Computed values

[HSE06] alpha-Al2O3 [R-3c], interstitial O, charge +2, spin 1, about C1 symmetry, nucleus: O with 1 O at 1.33 Å and 1 Al at 1.87 Å, part of the defect and with the most spin (remark: a lower, rearranged state exists; the ground state is unsure): N_p↑ − N_p↓ in the atom's PAW sphere = 0.635 electrons
[HSE06] B1 MgO, Hᵢ-Vac(Mg) pair, charge +1, spin 1, about Cs symmetry, nucleus: O with 5 Mg at 2.12 to 2.23 Å, 2.96 Å from the atom with the most spin (remark: HSE06, which gave the structure, may spread the hole too far): N_p↑ − N_p↓ in the atom's PAW sphere = 0.578 electrons
[HSE06] HfSiO₄ [I4₁/amd], Hᵢ-N(O) pair, charge +1, spin 1/2, about C1 symmetry, nucleus: O with 1 Si at 1.63 Å and 2 Hf at 2.14 to 2.30 Å, 2.5 Å from the atom with the most spin (remark: this charge is never the stable one): N_p↑ − N_p↓ in the atom's PAW sphere = 0.075 electrons
[HSE06] m-HfO₂, Si(Hf)-N(O) pair, charge +2, spin 1/2, on the O site with 3 Hf at a mean 2.08 Å, about C1 symmetry, nucleus: O with 1 N at 1.36 Å and 2 Hf at 2.07 to 2.18 Å, 1.36 Å from the atom with the most spin: N_p↑ − N_p↓ in the atom's PAW sphere = 0.130 electrons